Simulation summary

Task: estimate the r2SCAN result for Zn$_7$NaGe$_8$As$_{15}$Se (space group P1, no. 1).
Answer: bulk modulus 64 GPa

Task: estimate the PBEsol result for BaPdSi (barium palladium silicide) (space group P2$_1$3, no. 198).
Answer: bulk modulus 70 GPa